First-principles data

* Rh2O3(II)-type Fe2O3 (Pbcn): r2SCAN+U elastic constant C44 83.3 GPa, elastic constant C55 92.4 GPa, elastic constant C66 109 GPa
* La2CoRuO6 (P21/c): r2SCAN+U elastic constant C46 -4.1 GPa
* K2Mg(CO3)2·4H2O (P21/c, No. 14): r2SCAN+rVV10 elastic constant C44 16.1 GPa, elastic constant C55 12.5 GPa, elastic constant C66 10.1 GPa, elastic constant C15 7.7 GPa, elastic constant C25 6.0 GPa, elastic constant C35 -0.2 GPa
* RhCo2ScB (P4/mmm, No. 123): r2SCAN elastic constant C11 332 GPa, elastic constant C12 75.7 GPa, elastic constant C13 86.6 GPa, elastic constant C33 409 GPa, elastic constant C44 75.4 GPa, elastic constant C66 55.8 GPa
* C12H16CaK2N12O16 (C2/m, No. 12): r2SCAN+rVV10 elastic constant C11 51.9 GPa, elastic constant C12 28.8 GPa, elastic constant C13 27.8 GPa, elastic constant C22 92.0 GPa, elastic constant C23 19.7 GPa, elastic constant C33 34.6 GPa
* AgTiO(AsO4) (C2/c): r2SCAN elastic constant C44 24.1 GPa, elastic constant C55 82.9 GPa, elastic constant C66 35.5 GPa, elastic constant C15 24.0 GPa, elastic constant C25 12.0 GPa, elastic constant C35 -24.4 GPa
* Pd3Mg2P2 (C2/m, No. 12): r2SCAN elastic constant C11 133 GPa, elastic constant C12 94.9 GPa, elastic constant C13 81.8 GPa, elastic constant C22 163 GPa, elastic constant C23 100 GPa, elastic constant C33 237 GPa
* tetragonal spinel Mn2CdO4: r2SCAN+U elastic constant C11 241 GPa, elastic constant C12 67.0 GPa, elastic constant C13 105 GPa, elastic constant C33 160 GPa, elastic constant C44 48.3 GPa, elastic constant C66 13.1 GPa
* C18H14MnN8O4 (P-1, No. 2): r2SCAN+rVV10 elastic constant C45 -0.3 GPa, elastic constant C46 -0.4 GPa, elastic constant C56 2.6 GPa
* VZn2N3 (Cmc21, No. 36): r2SCAN elastic constant C11 268 GPa, elastic constant C12 118 GPa, elastic constant C13 114 GPa, elastic constant C22 265 GPa, elastic constant C23 127 GPa, elastic constant C33 285 GPa
* InMg4La5 (P4/mmm, No. 123): r2SCAN elastic constant C11 47.9 GPa, elastic constant C12 32.2 GPa, elastic constant C13 30.0 GPa, elastic constant C33 40.8 GPa, elastic constant C44 34.9 GPa, elastic constant C66 38.1 GPa
* GaInZnTe2Se2 (P1, No. 1): r2SCAN+rVV10 elastic constant C11 52.4 GPa, elastic constant C12 24.9 GPa, elastic constant C13 31.6 GPa, elastic constant C22 53.3 GPa, elastic constant C23 30.6 GPa, elastic constant C33 56.2 GPa
* Na2Mg2(C2O4)3·2H2O (P21/c, No. 14): r2SCAN+rVV10 elastic constant C46 1.7 GPa
* SnS2O6F2 (P21/c, No. 14): r2SCAN+rVV10 elastic constant C11 35.1 GPa, elastic constant C12 17.0 GPa, elastic constant C13 8.6 GPa, elastic constant C22 30.5 GPa, elastic constant C23 10.5 GPa, elastic constant C33 51.2 GPa
* RhTi2Ge2 (P4/mbm, No. 127): r2SCAN elastic constant C11 304 GPa, elastic constant C12 126 GPa, elastic constant C13 101 GPa, elastic constant C33 232 GPa, elastic constant C44 104 GPa, elastic constant C66 117 GPa
* AgLaBaO3 (P21/m, No. 11): r2SCAN elastic constant C44 11.3 GPa, elastic constant C55 10.8 GPa, elastic constant C66 21.1 GPa, elastic constant C15 5.3 GPa, elastic constant C25 -0.3 GPa, elastic constant C35 -1.7 GPa
* TaTiO4 (P21/c, No. 14): r2SCAN+U elastic constant C11 334 GPa, elastic constant C12 187 GPa, elastic constant C13 148 GPa, elastic constant C22 303 GPa, elastic constant C23 178 GPa, elastic constant C33 371 GPa
* AuLaO2 (Immm, No. 71): r2SCAN elastic constant C44 15.0 GPa, elastic constant C55 13.6 GPa, elastic constant C66 29.5 GPa
* NiLa2Sb (Pnma, No. 62): r2SCAN+rVV10 elastic constant C11 104 GPa, elastic constant C12 44.8 GPa, elastic constant C13 40.1 GPa, elastic constant C22 97.8 GPa, elastic constant C23 39.4 GPa, elastic constant C33 78.8 GPa
* C7H9ClN4O4S (P-1): r2SCAN+rVV10 elastic constant C24 5.3 GPa, elastic constant C25 -2.8 GPa, elastic constant C26 1.6 GPa, elastic constant C34 3.6 GPa, elastic constant C35 -5.0 GPa, elastic constant C36 -1.2 GPa
* NbSc5N6 (C2/m, No. 12): r2SCAN elastic constant C11 470 GPa, elastic constant C12 114 GPa, elastic constant C13 113 GPa, elastic constant C22 472 GPa, elastic constant C23 114 GPa, elastic constant C33 470 GPa
* AlCo2O4 (Imma, No. 74): r2SCAN+U elastic constant C11 361 GPa, elastic constant C12 106 GPa, elastic constant C13 164 GPa, elastic constant C22 356 GPa, elastic constant C23 177 GPa, elastic constant C33 296 GPa
* Cr2In2MnS6 (C2/m, No. 12): r2SCAN elastic constant C44 42.3 GPa, elastic constant C55 48.0 GPa, elastic constant C66 40.7 GPa, elastic constant C15 -11.5 GPa, elastic constant C25 11.6 GPa, elastic constant C35 3.7 GPa
* RhZrHf4 (P4/mmm, No. 123): r2SCAN elastic constant C11 203 GPa, elastic constant C12 75.1 GPa, elastic constant C13 96.8 GPa, elastic constant C33 142 GPa, elastic constant C44 64.1 GPa, elastic constant C66 49.0 GPa
* Pt2IrCoLa6 (R3, No. 146): r2SCAN elastic constant C11 73.1 GPa, elastic constant C12 47.4 GPa, elastic constant C13 48.4 GPa, elastic constant C33 74.5 GPa, elastic constant C44 19.1 GPa, elastic constant C14 -1.1 GPa
* La12GeSi6 (Im-3, No. 204): r2SCAN elastic constant C11 67.5 GPa, elastic constant C12 26.3 GPa, elastic constant C44 2.2 GPa
* Pt2Ni5 (C2/m, No. 12): r2SCAN elastic constant C46 0.1 GPa
* Sn4Cu9Sr (I4/mcm, No. 140): r2SCAN elastic constant C11 166 GPa, elastic constant C12 89.9 GPa, elastic constant C13 56.6 GPa, elastic constant C33 188 GPa, elastic constant C44 53.9 GPa, elastic constant C66 61.3 GPa
* KCuZrSe3 (Cmcm): r2SCAN elastic constant C44 8.5 GPa, elastic constant C55 30.0 GPa, elastic constant C66 21.3 GPa
* SrSb2 (P21/m, No. 11): r2SCAN+rVV10 elastic constant C46 2.2 GPa
* Al4GaPd3Sr2 (P-4m2, No. 115): r2SCAN elastic constant C11 108 GPa, elastic constant C12 50.9 GPa, elastic constant C13 75.7 GPa, elastic constant C33 102 GPa, elastic constant C44 25.1 GPa, elastic constant C66 16.9 GPa
* PdAcRbO3 (C2/m, No. 12): r2SCAN elastic constant C46 0.4 GPa